{"formula": "cyclo[CH2CH2CHCHCH2CHCHCH]* + O* → cyclo[CH2CHCHCH2CHCHCHCH]* + OH* on Cu(111)", "xc": "rev-vdW-DF2", "carbon-hydrogen distance in the activated complex (bond being broken) [Å]": 1.31, "hydrogen-oxygen distance in the activated complex (bond being formed) [Å]": 1.27, "magnitude of the imaginary frequency at the transition state in the rigid-slab approximation [cm^-1]": 1212, "q_Bader(ads) at the TS [e]": -0.89, "ΔZPE‡ (forward) [eV]": -0.16}